We ran LC-ωPBE-D3(BJ)/SMD//B3LYP-D4 on the aqueous cleavage of the Ge-S bond of Ge(OH)3-SGeH3 (a cluster model of sulfur-passivated germanium) by acid hydrolysis with H3O⁺ (microsolvated by 3 extra waters, 1 mol/L etchant, associative route) (remark: this method missed its lab check; probably too high, as the hydronium must stay beside the bond) and found that its Gibbs energy barrier at 25 °C (largest rise from the reactants or any minimum reached first) is 105.4 kJ/mol and its log10 of the Eyring rate per bond in s⁻¹ (25 °C, 1 mol/L of etchant) is -5.7. When the reaction Mo(NMe2)4 → Mo(NMe2)3* + NMe2* (Mo(NMe2)4 = tetrakis(dimethylamido)molybdenum) at a full inhibitor layer of aniline (bound by aniline → C6H6N* + ½ H2; 2.0 per nm²), less one molecule per cell, on clean W(110) surface (slab cell with a surface area of 1.48 nm²) is calculated with optB88-vdW//r²SCAN+rVV10 (remark: not checked against measurements), the transition-state energy (relative to the separated reactants) is -2.37 eV, the activation barrier (from the adsorbed state) is 0.05 eV, the shift of the transition-state energy by the inhibitor (inhibited less uninhibited surface, each at its best site) is 1.80 eV and the reaction energy (from the separated reactants to the adsorbed products) is -2.99 eV. When an O atom (bonded to 5 In; 3.91 Å from the defect) at an O vacancy (charge +2; the missing O was bonded to 3 In; nearest metals In at 2.0 Å, In at 2.3 Å, In at 2.7 Å, In at 3.2 Å and In at 3.3 Å) in amorphous indium zinc oxide with an atomic In:Zn ratio of 5:1 is calculated with HSE06 on r²SCAN geometries (remark: such values missed their lab check; a learned potential made the glass), the quadrupole coupling C_Q of ¹⁷O is 2.67 MHz. We ran r²SCAN+rVV10 with spin–orbit coupling on Se-site C in free-standing 1T-HfSe2 single layer (remark: depends on the cell's size; one charge is never the lowest in HSE06 (negative U); such values missed their lab check) and found that its transition level above valence band (0/-1) is 0.18 eV, its transition level below conduction band (0/-1) is 0.60 eV and its transition level relative to the vacuum level (0/-1) is -5.53 eV. When an ordered monolayer of the phosphonic acid C18H39O3P (R-PO(OH)2 → RPO3H* + H*, R = octadecyl, H* on a surface anion) on bare (-111) surface of the monoclinic polymorph of HfO2 (coverage 2.29 molecules nm⁻², 1 per surface cell) is calculated with rev-vdW-DF2 (remark: this kind of calculation missed its lab check; protons moved, so the layer isn't quite the equation's product), the monolayer thickness (from the uncoated surface's top atom to the molecules', not counting H) is 11.8 Å. When an adlayer of CHC on Si-terminated C49-TiSi2(021) (axes a < c < b) (1.36 nm² cell) is calculated with r²SCAN+rVV10//rev-vdW-DF2 (remark: not checked against measurements), the mean formation energy per adsorbate (0.7 per nm², against CH4(g) and H2(g)) is 2.95 eV and the mean formation energy per adsorbate (3.7 per nm², against CH4(g) and H2(g)) is 2.98 eV. When the gas-phase ion-pair formation e⁻ + ZrO(OH) → Zr(OH)⁺ + O⁻ + e⁻ is calculated with PBE0-D3(BJ)//ωB97X-D3(BJ) (remark: not checked against measurements), the thermochemical threshold energy at 0 K is 12.35 eV. When *N2H4 + *O → *NH2NH + *OH over Mo/N-terminated β-phase Mo2N(001) is calculated with r²SCAN+rVV10//rev-vdW-DF2 (remark: not checked against measurements), the reaction energy (each species adsorbed separately) is -0.37 eV. We ran transition-state theory on r²SCAN+rVV10 on the reaction [C2H3O2]* + Hf(NMe2)4 → NMe2* + [C2H3O2]Hf(NMe2)3* (Hf(NMe2)4 = tetrakis(dimethylamido)hafnium) at a full inhibitor layer of acetic acid (bound by AcOH + OH* → C2H3O2* + H2O; 4.1 per nm²) on amorphous TiO2 with 4.1 OH/nm² (in-plane cell area 1.46 nm², pressure of the gas 10 Pa) (remark: not checked against measurements; a higher saddle may lie on the way; an unconfirmed saddle; in the adsorbed product the ligand only bridges to the surface; one patch of a glass that a learned potential made; the product can fall back, so it assumes a further step that takes 1 s; with estimated vibrations) and found that its log10 of the net rate per site in s⁻¹, ignoring competing reactions (150 °C) is -10.5, its log10 of the net rate per site in s⁻¹, ignoring competing reactions (250 °C) is -12.0 and its log10 of the net rate per site in s⁻¹, ignoring competing reactions (350 °C) is -13.0. We ran DFT (r2SCAN) on a Ge substitutional on In next to a C substitutional on O (Ge_In–C_O) in bixbyite In2O3 (In site (6 × O, 2.13–2.23 Å), q = +3) (remark: such values missed their lab check) and found that its initial-state O 1s binding-energy shift from the perfect crystal (one atom 3.8 Å from the defect's centre) is 1.26 eV, its initial-state O 1s binding-energy shift from the perfect crystal (one atom 3.9 Å from the defect's centre) is 1.19 eV and its initial-state O 1s binding-energy shift from the perfect crystal (one atom 4.3 Å from the defect's centre) is 1.11 eV. We ran scalar-relativistic PBE0 on an isolated pair of neutral Ag and Cd atoms (lowest electronic state found, relative to the separate atoms) (remark: not checked against measurements) and found that its interaction energy (0.8 Å apart) is 622.8 eV, its interaction energy (0.9 Å apart) is 390.6 eV, its interaction energy (1 Å apart) is 253.1 eV, its interaction energy (1.1 Å apart) is 165.6 eV, its interaction energy (1.2 Å apart) is 110.2 eV and its interaction energy (1.3 Å apart) is 72.99 eV. We ran transition-state theory on optB88-vdW//r²SCAN+rVV10 on the reaction AlMe3 → AlMe2* + Me* (AlMe3 = trimethylaluminium) at a full inhibitor layer of butanethiol (bound by BuSH → C4H9S* + ½ H2; 5.7 per nm²), less one molecule per cell, on bare Ru(0001) (1.57 nm² cell, gas at 10 Pa) (remark: not checked against measurements; from a constrained structure, not a true saddle; the product can fall back, so it assumes a further step that takes 1 s; the top may be a constrained point on the way into the layer; with estimated vibrations) and found that its log10 of the net rate per site in s⁻¹, ignoring competing reactions (150 °C) is -3.3, its log10 of the net rate per site in s⁻¹, ignoring competing reactions (250 °C) is -5.4 and its log10 of the net rate per site in s⁻¹, ignoring competing reactions (350 °C) is -6.8. We ran DFT (LDA) on Ge-doped t-Hf0.5Zr0.5O2 (P42/nmc, 6.25% Ge on cation sites) (in-plane lattice fixed to the polar phase's (111) plane at 0% biaxial strain, most stable orientation of this phase, one Hf15Zr15Ge2O64 special quasirandom structure) (remark: the same calculation in r2SCAN+rVV10 missed its lab check) and found that its energy relative to the polar Pca21 film is -2.9 meV per formula unit. When Ir thermal ALD on Ir(111) with Ir(C2H4)2(acac) as precursor and HCHO as co-reactant (doses: 10 Pa for 2 s then 100 Pa for 10 s, with 5 s purges, acac: acetylacetonate) is calculated with a mean-field microkinetic model on optB88-vdW//rev-vdW-DF2 (worse than guessing on published processes) (remark: this model missed its lab check; the model has no sink for the precursor's carbon, so any that stays limits growth; no growth of Ir, with solid C favoured; that may be false, as this functional puts deposition too far uphill; not yet steady), the net Ir growth per cycle (100 °C) is 0.00 atoms/nm² and the net Ir growth per cycle (200 °C) is 0.026 atoms/nm². We ran TASK on r²SCAN+rVV10 geometries on an MFM capacitor at V = 0 (film: Pca21 ZrO2 (001), both electrodes: Pt (111)) (8-cation-layer monodomain film, abrupt interfaces, face-centered cubic platinum strained to match, cubic fluorite as the polarization reference) (remark: not checked against measurements; the electrode is strained by up to 5.3%; an electrode reconstructed) and found that its out-of-plane electric field in the film (negative if it opposes the polarization) is 0.6 MV/cm. We ran harmonic transition-state theory on rev-vdW-DF2 on OCHNCH(O)CO* dissociation to OCHNCHCO* + O* at the (111) surface of copper (remark: this method missed its lab check on barriers) and found that its log10 of the forward rate constant in s⁻¹ (200 °C) is 3.8, its log10 of the forward rate constant in s⁻¹ (300 °C) is 5.3, its log10 of the forward rate constant in s⁻¹ (400 °C) is 6.4 and its log10 of the backward rate constant in s⁻¹ (300 °C, per site at unit coverages) is 8.0. We ran CCSD(T)//PBE0-D3(BJ) on the gas-phase reaction SiMe2Cl2 + H2O → SiMe2Cl(OH) + HCl and found that its reaction enthalpy at 298 K is -6.6 kJ/mol. We ran ωB97M-V//ωB97X-D3(BJ) on the gas-phase dissociative electron attachment e⁻ + GaMe3 → GaMe2⁻ + CH3 (remark: not checked against measurements) and found that its thermochemical threshold energy at 0 K is 2.25 eV. When a Zn atom (neighbours O at 1.91, 1.97, 2.00 and 2.07 Å; nearest metal Ga at 3.11 Å; 2.37 Å from the defect) at interstitial H (charge +1; as a hydroxyl; nearest metals Zn at 2.4 Å, Zn at 2.4 Å, In at 2.7 Å, In at 3.4 Å and Ga at 3.5 Å) in amorphous In-Ga-Zn oxide (In:Ga:Zn = 2:2:1) is calculated with r²SCAN ΔSCF (remark: not checked against measurements; a learned potential made the glass; without the cell's charged background, about 0.2 eV higher per unit of positive charge), the core-level Zn 2p binding-energy shift (relative to its element's mean in the defect-free film) is 0.31 eV. We ran LAK ΔSCF on r²SCAN geometries on a Ga atom (neighbours O at 1.90, 1.91, 1.94, 1.97 and 1.99 Å; nearest metal Ga at 2.81 Å) in amorphous InGaZnO4 (cooled at 3 K/ps) (defect-free, quenched sample 8) (remark: not checked against measurements; a learned potential made the glass) and found that its core-level Ga 2p binding-energy shift (relative to its element's mean in the defect-free film) is -0.11 eV. We ran dielectric-dependent range-separated hybrid r²SCAN on Ru on Pt's site in free-standing monolayer 1T-PtSe2 (remark: such values missed their lab check) and found that its transition level above valence band (-1/-2) is 2.59 eV, its transition level below conduction band (-1/-2) is -0.11 eV and its transition level relative to the vacuum level (-1/-2) is -3.86 eV. We ran LAK + Landauer transport on P at the Σ3 (112) coherent twin (symmetric tilt about [1-10]) in bcc Mo (Mo-site substitution, solute areal density 1.37 nm⁻²) (remark: the same calculation in r2SCAN missed its lab check on pure metals' clean boundaries; may not be converged) and found that its specific resistance added to the clean boundary's is 0.111 fΩ m², its specific resistance is 0.787 fΩ m², its mean electron reflection probability is 47.6 % and its Landauer conductance per area is 0.6044 ×10¹⁵ S/m². We ran r²SCAN with spin–orbit coupling + Boltzmann transport with a constant mean free path on Li4Sb4Sr3 (space group No. 71) (r2SCAN-optimized geometry with lattice parameters a < b < c) (remark: the same calculation in r2SCAN missed its lab check; without dispersion, so weakly bound layers or chains may lie too far apart; a component's sign depends on the scattering that is assumed; so anisotropic that a polycrystal's value can lie far from the mean) and found that its ordinary weak-field Hall coefficient at 295 K (negative if electron-like) (field along a) is 70.6 ×10⁻¹⁰ m³/C, its ordinary weak-field Hall coefficient at 295 K (negative if electron-like) (field along b) is 267 ×10⁻¹⁰ m³/C, its ordinary weak-field Hall coefficient at 295 K (negative if electron-like) (field along c) is 7.54 ×10⁻¹⁰ m³/C and its ordinary weak-field Hall coefficient at 295 K (negative if electron-like) (averaged over directions) is 115 ×10⁻¹⁰ m³/C. We ran r²SCAN-D4//ωB97X-D3(BJ) on the gas-phase dissociative electron attachment e⁻ + RuS2 → RuS + S⁻ (remark: not checked against measurements; a ground state's spin is unsure) and found that its thermochemical threshold energy at 0 K is 1.87 eV.